Computed values

Bi2S3 [Pccn] (+2.4% biaxial strain in the (001) plane, other dimensions held) was studied in MACE-MPA-0 (machine-learned potential), where its energy relative to the unstrained cell equals 5.189 meV/atom and its mean in-plane stress, positive in tension equals 1.067 GPa.
tetragonal Ca6SnSiO2 [P4/mmm] ((110) in-plane biaxial strain of -1.2%) was studied in DFT-r2SCAN, where its volume equals 21.3 Å³/atom.
Within optB88-vdW, AuInSTe [R3m] (remark: doubtful) is found to have a mean Fermi velocity of 3.236 10⁵ m/s.
Within SevenNet-0 (machine-learned potential), trigonal Y2Pd6In [P-3m1] is found to have a volume of 19.4 Å³/atom.